Simulation summary

With DFT-PBEsol, we obtain for the (100) surface of Ga3AsSb2 in I-4m2 (6.3 Å film) a specific surface energy of 0.61 J m-2.
Calculations on cubic ordered Al0.75Ga0.25As in No. 215 with PBE+D3(BJ) yield a calculated band gap of 1.18 eV. Experimentally, Al0.75Ga0.25As (alloy, F-43m) has a band gap of 2.0 eV (300 K, indirect, Schottky barrier photoresponse).
With DFT-HSE06, we obtain for orthorhombic GaAl2PAs2 in No. 44 a calculated band gap of 2.19 eV.
Calculations on a C dopant on an As site (C_As) in hexagonal tantalum monoarsenide in No. 187 (25% C doping, +1.5% biaxial strain in the (0001) plane) with PW91 yield an electronic DOS in a window of about ±0.4 eV centered on the Fermi energy of 0.458 states/eV per atom.
Calculations on the (1 0 0) facet of tetragonal FeCoNi in No. 107 (6.1 Å thick film) with BLYP (remark: doubtful: it includes the strain energy of another functional's geometry) yield a specific surface energy of 1.94 J m-2.
With PBE+D3, we obtain for the (11-20) facet of trigonal InBPSb in No. 156 (7.9 Å thick film) a conduction band minimum below the vacuum level of 3.92 eV.
With MACE-MPA-0 (machine-learned potential), we obtain for monoclinic Ba4ZnCd3O4Se4 in No. 6 a largest normal-mode wavenumber at the simulation cell's Brillouin-zone center of 447.5 1/cm.
With rev-vdW-DF2, we obtain for rhombohedral GeIn2Te4 in No. 166 a formation energy per atom of -0.20 eV per atom.
Calculations on a sheet of BiAlS3 in P3m1 (2 layers) with PBE+D3(BJ) yield a mean nearest-neighbour (NN) spacing of 2.422 Å, an out-of-plane distance between the outermost atoms of 15.89 Å and an average spacing between adjacent layers of 9.411 Å.
Calculations on GeCSi6 in Cm with DFT-PBE yield a formation energy per atom of 0.17 eV per atom.
Calculations on the (0 0 1) facet of orthorhombic Co4Cu in No. 71 (6.1 Å thick film) with DFT-PBE yield an electronic DOS in a window of about ±0.2 eV centered on the Fermi energy of 0.943 states/eV per atom, a spin polarization P close to the Fermi level of -67.97 % and a highest spin magnetic moment among all atomic sites of 1.816 μB.
With DFT-PBE, we obtain for a neutral Na interstitial in Na3ClI2 in P-3m1 (24-atom cell, from the pure elements) a formation energy of 1.90 eV.
Calculations on Al2B3P5 in Cm with PET-MAD-S 1.6+D3(BJ) (machine-learned potential) yield a volume per atom of 14.5 Å3/atom.
Calculations on an As dopant on a Se site (As_Se) (next to 3 Bi) in a sheet of Bi3SbSe3Te3 (1/6 substitution) with DFT (LDA) (remark: doubtful: the moment doesn't fit the electron count, so bands are partly filled on this k-mesh) yield a total spin magnetic moment of the cell of 0.763 μB and a highest spin magnetic moment among all atomic sites of 0.167 μB.
Calculations on a free-standing 2D crystal of monoclinic BiSb3Se2Te4 in No. 8 (1 ML) with r²SCAN+D3(BJ) yield a valence band maximum below the vacuum level of 5.16 eV.
Calculations on trigonal ordered Sn0.5Ge0.5 in No. 156 (with +1% equibiaxial strain applied parallel to (0001)) with DFT-HSE06 yield a calculated highest occupied to lowest unoccupied eigenvalue gap of 0.000 eV.
With GLLB-SC, we obtain for monoclinic Cd2Mg5Zn3Te10 in No. 6 an effective mass of electrons of 0.16 m₀.
Calculations on orthorhombic In2Ga4P3Sb3 in No. 25 with PBE+D4 yield an electronic DOS in a window of about ±0.4 eV centered on the Fermi energy of 0.045 states/eV per atom.
Calculations on the (11-20) facet of rhombohedral CoNiGe2Si2 in No. 166 (3.9 Å thick film) with DFT-PBE yield a calculated band gap of 0.00 eV.
With DFT-r2SCAN, we obtain for the (010) surface of Cu2SnS3 in Cc (11.6 Å film) a specific surface energy of 0.51 J m-2.
Calculations on a Sb dopant on a Si site (Sb_Si) in orthorhombic Hg2SiO4 in No. 70 (1/4 substitution) with PBE+D3(BJ) yield a lattice parameter along the a axis of 6.575 Å, a unit-cell parameter b of 10.77 Å, a lattice parameter c of 11.72 Å, an average distance from the dopant site to its 4 nearest neighbors of 1.932 Å and a change in cell volume per atom of 2.864 %.
Calculations on cubic CaAg3 in No. 221 with DFT-r2SCAN yield a bulk modulus of 61 GPa.
With DFT-PBEsol, we obtain for TaWMo in I4mm a volume per atom of 16.1 Å3/atom.
With DFT-r2SCAN, we obtain for the (0001) facet of rhombohedral InCu3O2 in No. 166 (16.2 Å thick film) an electronic DOS in a window of about ±0.2 eV centered on the Fermi energy of 0.033 states/eV per atom.
With DFT-PBEsol, we obtain for a neutral missing Ga atom (v_Ga) (site 3 of 4) in rhombohedral ordered Ga0.8Al0.2As in No. 160 (vs. pure elements, 30 atoms/cell) a formation energy of 3.31 eV.
With DFT-PBEsol, we obtain for In4Ga2P3As3 in Cm a calculated highest occupied to lowest unoccupied eigenvalue gap of 0.172 eV.
With DFT-PBE, we obtain for Pb substituting for In in Y3In2N5 in R-3m (1 in 6) a lattice parameter along the a axis of 3.468 Å, a lattice parameter c of 41.16 Å, an average distance from the dopant site to its 6 nearest neighbors of 2.518 Å and a change in cell volume per atom of 1.875 %.
Calculations on a neutral Ge interstitial (Ge_i) in monoclinic ordered Si0.125Ge0.875 in No. 8 (supercell size: 32 atoms) with DFT-r2SCAN yield an electronic DOS in a window of about ±0.4 eV centered on the Fermi energy of 0.187 states/eV per atom.
Calculations on a neutral C vacancy in Ge5Si2C in P3m1 (32-atom cell, from the pure elements) with PET-OMat-S (machine-learned potential) yield a formation energy of -1.60 eV.
Calculations on a Zn dopant on a Li site (Zn_Li) in gamma-lithium metaaluminate (1/8 substitution) with DFT-PBEsol yield a lattice parameter along the a axis of 5.229 Å, a lattice parameter c of 6.311 Å, an average distance from the dopant site to its 4 nearest neighbors of 2.079 Å and a change in cell volume per atom of 2.895 %.
With DFT-PBE, we obtain for the (1 1 0) facet of orthorhombic MoReS2Te2 in No. 44 (5.0 Å thick film) an electronic DOS in a window of about ±0.2 eV centered on the Fermi energy of 0.479 states/eV per atom.
Calculations on a free-standing 2D crystal of monoclinic TaMoS2Se2 in No. 6 (1 ML) with PBE+D3(BJ) yield a formation energy per atom of -0.77 eV per atom.